Simulation summary

| formula | space group | case | theory | remark | near-Fermi-level density of states (DOS, window half-width ≈ 0.2 eV) [states/eV per atom] |
|---|---|---|---|---|---|
| Sn4As3 | R-3m | - | PBE | doubtful | 0.348 |
| α-ZrSi | Pnma | (001) surface plane, 7.9-Å-thick slab | PBEsol | - | 0.907 |